First-principles data

| crystal | space group | theory | result |
|---|---|---|---|
| orthorhombic CrVO₄ | - | Boltzmann equation in r2SCAN+U | relative coherence contribution to the lattice thermal conductivity at room temperature (r2SCAN+U) 0.83 %; mean relative phonon linewidth at room temperature (r2SCAN+U) 0.6 % |
| Dy₂MnPtO₆ | P2₁/c | Boltzmann equation in r2SCAN+U | relative coherence contribution to the lattice thermal conductivity at room temperature (r2SCAN+U) 14.28 %; mean relative phonon linewidth at room temperature (r2SCAN+U) 3.3 % |
| LaMoO3 | Pnma | Boltzmann equation in r2SCAN+U | relative coherence contribution to the lattice thermal conductivity at room temperature (r2SCAN+U) 7.13 %; mean relative phonon linewidth at room temperature (r2SCAN+U) 2.2 % |
| Ti₂VO₄ | Fdd2 | Boltzmann equation in r2SCAN+U | relative coherence contribution to the lattice thermal conductivity at room temperature (r2SCAN+U) 4.47 %; mean relative phonon linewidth at room temperature (r2SCAN+U) 1.3 % |
| SrNi2F6 | P-31m | Boltzmann equation in r2SCAN+U | relative coherence contribution to the lattice thermal conductivity at room temperature (r2SCAN+U) 6.59 %; mean relative phonon linewidth at room temperature (r2SCAN+U) 2.6 % |
| CdNi₂F₆ | P3̄1m | Boltzmann equation in r2SCAN+U | relative coherence contribution to the lattice thermal conductivity at room temperature (r2SCAN+U) 4.1 %; mean relative phonon linewidth at room temperature (r2SCAN+U) 2.0 % |
| MgV4O10 | P-1 | Boltzmann equation in r2SCAN+U | relative coherence contribution to the lattice thermal conductivity at room temperature (r2SCAN+U) 4.87 %; mean relative phonon linewidth at room temperature (r2SCAN+U) 1.8 % |
| In₂MoO₆ | P4₂/mnm | Boltzmann equation in r2SCAN+U | relative coherence contribution to the lattice thermal conductivity at room temperature (r2SCAN+U) 6.98 %; r2SCAN+U Boltzmann-transport phonon thermal conductivity anisotropy factor (highest/lowest direction) at room temperature 1.02; κ_lat along the lowest-conductivity axis (T = 300 K, BTE, r²SCAN+U) 8.43 W m-1 K-1; mean relative phonon linewidth at room temperature (r2SCAN+U) 3.1 %; Tr(κ_ph)/3 at room temperature from the phonon Boltzmann equation at the r2SCAN+U level 8.52 W m-1 K-1 |
| double perovskite Y₂NiMnO₆ | - | Boltzmann equation in r2SCAN+U | relative coherence contribution to the lattice thermal conductivity at room temperature (r2SCAN+U) 5.61 %; mean relative phonon linewidth at room temperature (r2SCAN+U) 1.6 % |
| VSiO₃ | C2/c | Boltzmann equation in r2SCAN+U | relative coherence contribution to the lattice thermal conductivity at room temperature (r2SCAN+U) 1.84 %; mean relative phonon linewidth at room temperature (r2SCAN+U) 0.7 % |
| Dy₂NiTcO₆ | P2₁/c | Boltzmann equation in r2SCAN+U | relative coherence contribution to the lattice thermal conductivity at room temperature (r2SCAN+U) 8.05 %; mean relative phonon linewidth at room temperature (r2SCAN+U) 2.3 % |
| MnInTeO₆ | Pc | Boltzmann equation in r2SCAN+U | relative coherence contribution to the lattice thermal conductivity at room temperature (r2SCAN+U) 5.3 %; mean relative phonon linewidth at room temperature (r2SCAN+U) 1.6 % |
| NiTeO₄ | P2₁/c | Boltzmann equation in r2SCAN+U | relative coherence contribution to the lattice thermal conductivity at room temperature (r2SCAN+U) 1.14 %; mean relative phonon linewidth at room temperature (r2SCAN+U) 0.9 % |
| SrCa₂V₂O₈ | R3̄ | Boltzmann equation in r2SCAN+U | relative coherence contribution to the lattice thermal conductivity at room temperature (r2SCAN+U) 32.17 %; r2SCAN+U Boltzmann-transport phonon thermal conductivity anisotropy factor (highest/lowest direction) at room temperature 1.38; κ_lat along the lowest-conductivity axis (T = 300 K, BTE, r²SCAN+U) 1.59 W m-1 K-1; mean relative phonon linewidth at room temperature (r2SCAN+U) 6.2 %; Tr(κ_ph)/3 at room temperature from the phonon Boltzmann equation at the r2SCAN+U level 1.79 W m-1 K-1 |
| MoO(PO₄) | Cc | Boltzmann equation in r2SCAN+U | relative coherence contribution to the lattice thermal conductivity at room temperature (r2SCAN+U) 5.25 %; mean relative phonon linewidth at room temperature (r2SCAN+U) 1.7 % |